Calculated properties

Crystal  Symmetry  Functional  Shear modulus [GPa]  Young's modulus [GPa]  Poisson ratio  Density [g/cm³]  Hydrostatic bulk modulus [GPa]  Universal anisotropy index
AlLaTeO₆  P3̄1c  r2SCAN meta-GGA  66.0  173  0.31  5.54  148  1.0
Nb2PtSe4S2  C2/m  r2SCAN+rVV10  23.6  59.6  0.26  6.54  32.0  3.4